First-principles data

| compound | system | functional | Se displacement from the ideal lattice site [Å] |
|---|---|---|---|
| bixbyite In2O3 | Se_O, neutral | r²SCAN | 0.31 |
| 4H-SiC | Se_C, 4H polytype, hexagonal (h) C site, charge +2 | r²SCAN | 0.01 |